DFT results

Crystal & System & Functional & Remark & lg of the substrate-to-substrate uptake rate ratio, Cu(111) divided by SiOCH, T = 250 °C \\
\hline
clean Cu(111) vs. methylated amorphous SiO₂ as a proxy for SiOCH, with Si-CH₃ and OH densities of 2.8 and 1.4 nm⁻² & initial uptake of bis(ethylcyclopentadienyl)ruthenium after the inhibitor acetic acid (100 Pa; a layer with a one-molecule gap in each cell wherever it stays, which leaves SiOCH with none), precursor at 10 Pa & transition-state theory on rev-vdW-DF2//r²SCAN+rVV10 (no better than guessing on published processes) & this method missed its lab check on sticking probabilities; first steps on ideal surfaces, not a film's selectivity; one patch of a glass that a learned potential made; the slab may have a lower form; this approach missed its lab check on selectivity; uptake on Cu(111) is rough; uptake on SiOCH may be too high & 1.8 \\